DFT results

atomic Cl adsorbed on Si-terminated tetragonal WSi2(112) precovered with 9.6 F per nm², 1.24 nm² cell
functional: rev-vdW-DF2
remark: the surface itself rearranges; the layer rearranges into a higher form than its reference, and a lower one may exist; may include a further rebuilding of the surface
minimum adsorbate–surface Cl–Si distance: 2.32 Å
minimum adsorbate–surface Cl–W distance: 2.58 Å

atomic Cl adsorbed on Si-terminated IrSi(011) (axes b < a < c) precovered with 4.4 PF3 per nm², 1.57 nm² cell
functional: rev-vdW-DF2
minimum adsorbate–surface Cl–Si distance: 2.10 Å

SiMe3Cl adsorbed on bare 4H-SiC(11-20), coverage 0.93 per nm², intact
functional: r²SCAN+rVV10
remark: at best metastable, as a reacted form is lower in r2SCAN+rVV10
shortest Cl-Si bond length between adsorbate and surface: 2.36 Å
largest Si-Cl bond length change, adsorbed minus free molecule: 0.094 Å
largest Si-C bond length change, adsorbed minus free molecule: -0.013 Å

atomic Cl adsorbed on Ni/Si-terminated NiSi(111) precovered with 1.9 (EtCp) per nm², in-plane cell area 1.54 nm²
functional: rev-vdW-DF2
minimum adsorbate–surface Cl–Si distance: 2.13 Å